Calculated properties

With SevenNet-0 (machine-learned potential), we obtain for a neutral Au-on-La antisite defect (7-fold site) in La4Au2Ag3 (P-3m1) (36-atom supercell, elemental reference states) an energy of formation of -0.2 eV. Calculations on In4Ga3N7 (I-4m2) with r²SCAN yield a formation energy from the elements of -0.3 eV atom⁻¹. With GGA-PBEsol, we obtain for the (001) surface of HfVO4 (P21/c) (9.7 Å film) a vacuum work function of 5.2 eV. With GGA-PBEsol, we obtain for the V8Au(101) surface (I4/mmm) (8.7 Å slab) a vacuum work function of 3.8 eV. With r²SCAN, we obtain for a Bi dopant on a Sn site (site 1 of 2) in SnGe4 (Cm) (1/6 substitution) a DOS within ~0.4 eV of EF of 0.160 states/eV per atom. Calculations on B substituting for Ni in Ba3NiO4 (R-3c) (1 in 4) with r²SCAN yield a total magnetic moment per cell of 5 μB and a maximum local spin moment of 1.284 μB. Calculations on Ni5Ge (C2/m) with GGA-PBEsol (remark: without LO-TO splitting) yield a highest optical phonon frequency at Γ of 298 cm-1. Calculations on Mn2ZrWO8 (Cmmm) with PBEsol+SOC (remark: not the ground state) yield a maximum local spin moment of 3.611 μB and a maximum absolute site-resolved orbital moment m_orb of 0.033 μB. Calculations on BaAuAgGe2 (I-4m2) with GGA-PBEsol yield a minimum optical phonon frequency ω_min at the Γ point (imaginary modes negative) of 33.48 cm-1. With r²SCAN, we obtain for a film, in (101) orientation, of VCr4Al (~8 Å thick, outermost Cr replaced by W) (remark: doubtful: the cells may be in different spin or electronic states, so their differences needn't come from the stated change) a DOS within ~0.2 eV of EF of 0.783 states/eV per atom. Calculations on the Y4Ge2N(001) surface (I4/mmm) (22.6 Å slab) with r²SCAN yield a DOS within ~0.2 eV of EF of 0.699 states/eV per atom. Calculations on the CaRhBi(001) surface (Pnma) (15.9 Å slab) with GGA-PBEsol (remark: doubtful: this method may have relaxed the cell to another structure than the given one) yield a vacuum work function of 3.1 eV. With LDA, we obtain for the PuPt2Si2(100) surface (P4/nmm) (4.2 Å slab) (remark: not the ground state; doubtful: it includes the strain energy of another functional's geometry) a surface energy γ of 1.6 J m⁻². With HSE06+D3(BJ), we obtain for a two-dimensional structure of Pt5Se9Te (Cm) (1L nanosheet) (remark: doubtful) an E_vac − E_VBM of 5.9 eV. Calculations on the IrRhGe4(100) surface (I4_1/amd) (8.3 Å slab) with GGA-PBEsol yield a surface energy γ of 1.2 J m⁻². With GGA-PBEsol, we obtain for BaAg2SnTeS2Se (P1) (remark: doubtful: the cell and its end members may not have kept one structure) an E_mix (ref. BaAg2SnS3Se and BaAg2SnTe3Se, both P1) of 17.44 meV per atom. Calculations on a neutral O vacancy (site 1 of 2) in Pb2CoTeO6 (C2/m) (30-atom cell) with GGA-PBEsol yield a total magnetic moment per cell of 9 μB and a maximum local spin moment of 2.472 μB. Calculations on a film, in (0001) orientation, of AuCu2Sn4 (thickness t ≈ 9 Å (ordered-cell indices), Pb substitution at the outermost Sn sites) with HSE yield a calculated bandgap of 0.0 eV. Calculations on MgScGa (P6_3/mmc) with r2SCAN+D3(BJ)-ATM yield a DOS within ~0.4 eV of EF of 0.287 states/eV per atom. With r²SCAN, we obtain for a neutral Cu-on-Nb antisite defect in NbRu2Cu (P4/mmm) (calculated in a cell of 32 atoms) a mean radial displacement of the defect's first coordination shell (positive outward) of -0.031 Å and a maximum host-atom displacement of 0.034 Å. With SevenNet-l3i5 (machine-learned potential), we obtain for the YAgOSe(11-20) surface (R-3m) (3.9 Å slab) a surface energy γ of 0.5 J m⁻². With PET-OMat-S (machine-learned potential), we obtain for a Cd dopant on a Zn site in Mg3PtPd2Zn3 (P-62m) (1/9 substitution) an energy of substitution of 0.2 eV. Calculations on the Sc4Ru3Co(100) surface (I4/mmm) (8.9 Å slab) with HSE yield a vacuum work function of 3.8 eV. Calculations on a Ba dopant on a Lu site in LuPO4 (I4_1/a) (1/4 substitution) with MS1 yield a total magnetic moment per cell of 1 μB and a maximum local spin moment of 0.304 μB.